DFT results

rutile SnO2 (P42/mnm), C on O's site, charge -1, spin 1/2, about C2v symmetry, nucleus: Sn with 6 O at 2.03 to 2.07 Å, 4.85 Å from the atom with the most spin, mean of 4 alike by PBEsol on HSE06 geometries (remark: rough, as it's sensitive to the k-mesh; the isotropic part lacks core polarization) -> isotropic ¹¹⁹Sn hyperfine coupling constant A_iso -39.0 MHz, ¹¹⁹Sn dipolar hyperfine coupling T (A∥ = a_iso + 2T) -1.84 MHz